Calculated properties

When K on Al's site in Ni2Al3 in P-3m1 (the lowest of the inequivalent sites) is calculated with optB86b-vdW on r2SCAN geometries (remark: not checked against measurements), the defect formation energy of dissolved K, chemical potentials fixed by bulk K and bulk Al is 4.92 eV.
When interstitial Cr (Cr_i) in tantalum nitride in P-6m2, No. 187 is calculated with r²SCAN (remark: not checked against measurements), the heat of solution of Cr from bulk chromium is 9.02 eV.